DFT results

At the DFT-PBEsol level, neutral V_Y (next to 3 As, 1 S and 2 Te) in Y6As3TeS2 in C2/m (36-atom simulation cell) (remark: doubtful: it relaxed to a cell whose proportions differ from the given one's by over 8%) shows a density of states within about 0.4 eV of the Fermi level of 0.274 states/eV per atom.
According to DFT-HSE06, Ba2TiNbO6 in Fm-3m (remark: doubtful) has a density of states within about 0.4 eV of the Fermi level of 0.172 states/eV per atom.
According to DFT-r2SCAN, neutral V_Ce in CeNiGa6 in P4/mmm (32-atom simulation cell) has a density of states within about 0.4 eV of the Fermi level of 0.880 states/eV per atom and a largest spin moment on one atom of 0.560 μB.
According to DFT-r2SCAN, RuCoAl2 in Pmm2 has a density of states within about 0.4 eV of the Fermi level of 0.539 states/eV per atom.
According to DFT-r2SCAN, Ti2CoIrGe2 in Pmc21 has a density of states within about 0.4 eV of the Fermi level of 0.697 states/eV per atom and an energy of mixing from TiIrGe and TiCoGe in the Pnma structure of 4.055 meV/atom.
At the BEEF-vdW level, neutral V_Mn (4-fold site) in cubic LaMn7O12 (40-atom simulation cell) shows a density of states within about 0.4 eV of the Fermi level of 0.210 states/eV per atom, a spin polarisation near the Fermi level of 80.69 %, a net spin moment of the cell of 49 μB and a largest spin moment on one atom of 3.823 μB.
According to DFT-HSE06, La5Ni2Sb in Fmmm has a density of states within about 0.4 eV of the Fermi level of 0.892 states/eV per atom.
According to r2SCAN+rVV10, NbW3Se6Te2 in P3m1 has a density of states within about 0.4 eV of the Fermi level of 0.242 states/eV per atom.